DFT results

According to r²SCAN+D3(BJ)-ATM+SOC, Sn substituting for In (site 2 of 2) in In2Ga6AsSb7 (P1) (1 in 6) (remark: doubtful: it includes the strain energy of another functional's geometry) has a substitution energy E_sub of 0.85 eV.
According to HSE06, the point defect Cr_Si in β-cristobalite SiO2 (I-42d) (1 in 16) has a length of lattice vector a of 5.030 Å, a unit-cell parameter c of 7.356 Å, an average nearest-neighbor distance at the 4-coordinate dopant site of 1.745 Å and a relative change in volume per atom of 0.932 %.
At the r²SCAN+D3(BJ)-ATM level, the point defect O_i^{0} in Ag10 In3 Sb2 Sn1 (Pm) (32-atom cell) shows an electronic DOS in a window of about ±0.4 eV centered on the Fermi energy of 0.285 states/eV per atom.
According to r²SCAN, a neutral Mg vacancy in MgHfAl2 (P4/mmm) (32-atom cell) has an electronic DOS in a window of about ±0.4 eV centered on the Fermi energy of 0.306 states/eV per atom.
According to PBEsol, a film with its surfaces parallel to the (110) planes of Mo1 Ni2 Zn1 (about 7 Å thick) has a length of lattice vector a of 3.707 Å, a cell length b of 7.044 Å, an average nearest-neighbor distance ⟨d_NN⟩ of 2.469 Å and a vertical distance between the top and bottom atoms of 5.832 Å.
At the EAM (force field) level, Mg1 Pd1 Pt1 Zr1 (F-43m) shows a longitudinal sound velocity v_l (polycrystalline) of 4.754 km/s, a S-wave velocity of the polycrystalline material of 1.978 km/s and a Debye temperature derived from elastic moduli of 253.1 K.
At the HSE06 level, the (010) surface of Cs1 In1 P2 Zn1 (C2/m) (4.2 Å film) shows an average nearest-neighbor distance ⟨d_NN⟩ of 2.569 Å, a vertical distance between the film's topmost and bottommost nuclei of 3.175 Å and a smallest interatomic separation of 2.303 Å.
At the r²SCAN level, the (100) surface of Ag2 Ga2 Zn3 (C2/m) (13.0 Å film) (remark: doubtful) shows an electronic DOS in a window of about ±0.2 eV centered on the Fermi energy of 0.327 states/eV per atom.
According to TASK, a film with its surfaces parallel to the (110) planes of Rh1 Ta4 (about 10 Å thick ({310} on the underlying cubic axes), with Ti for the outermost Ta) has an electronic DOS in a window of about ±0.2 eV centered on the Fermi energy of 0.920 states/eV per atom.
At the HSE06+D3(BJ) level, Ta2CSeS (P2/m) shows an enthalpy of formation of -1.05 eV per atom.
At the HISS level, the (110) surface of Sc4AgCu (P4/mmm) (9.1 Å film) (remark: doubtful: it includes the strain energy of another functional's geometry) shows a surface energy γ of 1.23 J m⁻².
According to TASK, the (11-20) surface of PbSn2S3 (P-3m1) (4.1 Å film) has an IP of 4.96 eV.
At the PET-OMAD-S (machine-learned potential) level, the point defect Mg_Sr^{0} (next to 12 Ag, 3 Mg and 1 Sr) in Ag8 Mg1 Sr3 (Cm) (36-atom cell, from the pure elements) shows a defect formation enthalpy ΔH_f of 0.38 eV.
At the r²SCAN level, the point defect Mo_Sr in cubic perovskite SrSiO3 (1 in 7) shows a length of lattice vector a of 3.650 Å, an average nearest-neighbor distance at the 12-coordinate dopant site of 2.571 Å and a relative change in volume per atom of -0.631 %.
According to HSE06, Cu15 Ni4 Rh1 (P4/mmm) has an enthalpy of formation of 0.06 eV per atom.
According to PBEsol, the (010) surface of Mo6 Ta1 Ti2 (C2/m) (6.6 Å film) has a surface energy γ of 3.07 J m⁻².